Simulation summary

CoNi2Cu in I4/mmm by EAM (force field) (remark: without LO-TO splitting) => highest Γ-point phonon frequency 311 cm^-1
MnNiCu2 in I4/mmm by MACE-MPA-0 (machine-learned potential) (remark: without LO-TO splitting) => highest Γ-point phonon frequency 245 cm^-1
SrPtGa3 in Cmcm by MACE-MPA-0 (machine-learned potential) (remark: without LO-TO splitting) => highest Γ-point phonon frequency 178 cm^-1
AuZn5 in P21/m by PBEsol (remark: without LO-TO splitting) => highest Γ-point phonon frequency 203 cm^-1
Mg8La in I4/mmm by PBEsol (remark: without LO-TO splitting) => highest Γ-point phonon frequency 236 cm^-1
NiSb2O6 in P42/mnm by PET-OMat-S (machine-learned potential) (remark: without LO-TO splitting) => highest Γ-point phonon frequency 745 cm^-1
Au7CuAl2 in I4/mmm by PET-OMAD-S (machine-learned potential) (remark: doubtful: it relaxed to a cell whose proportions differ from the given one's by over 8%; without LO-TO splitting) => highest Γ-point phonon frequency 323 cm^-1
MnPtCu2 in I4/mmm by PBEsol (remark: without LO-TO splitting) => highest Γ-point phonon frequency 246 cm^-1
Hf2PtNiSi2 in R3m by PBEsol (remark: without LO-TO splitting) => highest Γ-point phonon frequency 315 cm^-1
Sc4Rh2AuCu in R-3m by PBEsol (remark: without LO-TO splitting) => highest Γ-point phonon frequency 254 cm^-1
Sn3GeSe4 in P2/c by MACE-MPA-0 (machine-learned potential) (remark: without LO-TO splitting) => highest Γ-point phonon frequency 145 cm^-1
TiP2O6F2 in P-3 by SevenNet-l3i5+D3(BJ) (machine-learned potential) (remark: without LO-TO splitting) => highest Γ-point phonon frequency 1096 cm^-1